Simulation summary

crystal; space group; system; method; remark; result
orthorhombic B2NP; Pmn21, No. 31; uniaxially strained by -0.75% along [010]; PBEsol; -; "frequency of the lowest Γ-point optical mode (negative values denote imaginary frequencies) 207.4 cm-1; Tr(κ_L)/3 at room temperature 80.55 W/(m K); directionally averaged lattice thermal conductivity at room temperature without isotope scattering 85.48 W/(m K)"
monoclinic InAgAu4; C2/m, No. 12; uniaxially strained by -0.8% along [001]; r2SCAN; -; frequency of the lowest Γ-point optical mode (negative values denote imaginary frequencies) 40.49 cm-1
rhombohedral HfSc2SrO6; R-3, No. 148; -; MACE-MPA-0 (machine-learned potential); -; frequency of the lowest Γ-point optical mode (negative values denote imaginary frequencies) 95.95 cm-1
trigonal WVAl; P3m1, No. 156; -; PBEsol; -; "frequency of the lowest Γ-point optical mode (negative values denote imaginary frequencies) 177.4 cm-1; phonon-limited basal-plane resistivity at room temperature 13.72 micro-ohm cm; ρ_ph(300 K) along c 20.67 micro-ohm cm; EPC constant λ 0.204; electronic mean free path ℓ at room temperature 11.77 nm"
cubic Ru4NiCo3; Im-3m, No. 229; lattice fixed to that of Co3NiMn4; MACE-MPA-0 (machine-learned potential); -; frequency of the lowest Γ-point optical mode (negative values denote imaginary frequencies) -159.5 cm-1
hexagonal WC; P-6m2; -; HSE12+SOC; -; frequency of the lowest Γ-point optical mode (negative values denote imaginary frequencies) 596.5 cm-1
rhombohedral Zn4CdSeTe4; R3m, No. 160; -; PBEsol; -; "frequency of the lowest Γ-point optical mode (negative values denote imaginary frequencies) 25.49 cm-1; Tr(κ_L)/3 at room temperature 4.485 W/(m K); 300 K lattice thermal conductivity (LTC) transverse to the c axis 5.039 W/(m K); directionally averaged lattice thermal conductivity at room temperature without isotope scattering 4.585 W/(m K)"
CdI2-type SiS2; P-3m1, No. 164; uniaxially strained by +0.75% along [11-20]; PBEsol+D3; -; frequency of the lowest Γ-point optical mode (negative values denote imaginary frequencies) 235.4 cm-1
tetragonal TiS2; P42/mnm, No. 136; -; vdW-DF3-opt2; -; frequency of the lowest Γ-point optical mode (negative values denote imaginary frequencies) 41.68 cm-1
hcp Ag; P63/mmc; -1% biaxial strain in the (11-20) plane; r2SCAN; -; frequency of the lowest Γ-point optical mode (negative values denote imaginary frequencies) 64.74 cm-1
Gd3YO; Pm-3m; at 0.5 GPa; PET-OMat-S (machine-learned potential); -; frequency of the lowest Γ-point optical mode (negative values denote imaginary frequencies) 95.41 cm-1
LaAuZnGa2; I-4m2; -; PBEsol; -; "frequency of the lowest Γ-point optical mode (negative values denote imaginary frequencies) 36.45 cm-1; phonon-limited basal-plane resistivity at room temperature 19.00 micro-ohm cm; ρ_ph(300 K) along c 14.24 micro-ohm cm; EPC constant λ 0.421; electronic mean free path ℓ at room temperature 8.508 nm"
monoclinic fergusonite NbLuO4; -; (001) plane strained biaxially by +2%; HSE06; -; frequency of the lowest Γ-point optical mode (negative values denote imaginary frequencies) 101.1 cm-1
zinc-blende GaSb; F-43m; +4.5% shear strain between [110] and [001]; vdW-DF2; -; frequency of the lowest Γ-point optical mode (negative values denote imaginary frequencies) 179.6 cm-1
monoclinic SrN3I; P21/m, No. 11; -; r2SCAN; -; "frequency of the lowest Γ-point optical mode (negative values denote imaginary frequencies) 48.09 cm-1; ⟨ε_∞⟩ 3.534; orientationally averaged refractive index in the long-wavelength limit 1.880"
tetragonal Cu3CdPd2; P4/mmm, No. 123; -; PBEsol; -; frequency of the lowest Γ-point optical mode (negative values denote imaginary frequencies) 100.5 cm-1
tetragonal In2AgAsSe2; I-4m2, No. 119; -; r2SCAN; -; "frequency of the lowest Γ-point optical mode (negative values denote imaginary frequencies) 30.58 cm-1; Tr(κ_L)/3 at room temperature 1.692 W/(m K); 300 K lattice thermal conductivity (LTC) transverse to the c axis 2.039 W/(m K); directionally averaged lattice thermal conductivity at room temperature without isotope scattering 1.698 W/(m K)"
LiVCoAl; F-43m; +2.4% biaxial strain in the (001) plane, other dimensions held; HSE06; -; frequency of the lowest Γ-point optical mode (negative values denote imaginary frequencies) 198.3 cm-1
rhombohedral LiLaSTe; R-3m, No. 166; biaxially strained by +1.5% in the (10-10) plane, cell otherwise fixed; HSE12s; -; frequency of the lowest Γ-point optical mode (negative values denote imaginary frequencies) 53.29 cm-1
hexagonal BaAs; P-6m2, No. 187; -; PET-OMAD-S (machine-learned potential); -; frequency of the lowest Γ-point optical mode (negative values denote imaginary frequencies) 82.63 cm-1
cubic MnZrCa2O6; Fm-3m, No. 225; -; HSE06; not the ground state; frequency of the lowest Γ-point optical mode (negative values denote imaginary frequencies) -204.8 cm-1
trigonal RuMn2C6P6; P-31m, No. 162; -; r2SCAN; not the ground state; frequency of the lowest Γ-point optical mode (negative values denote imaginary frequencies) 45.34 cm-1
In3GaSbAs3; P3m1; -; PBEsol; -; frequency of the lowest Γ-point optical mode (negative values denote imaginary frequencies) 28.18 cm-1
CdZn2HgSeTe3; Cm; +2% biaxial strain in the (001) plane; Stillinger-Weber (force field); -; frequency of the lowest Γ-point optical mode (negative values denote imaginary frequencies) 67.67 cm-1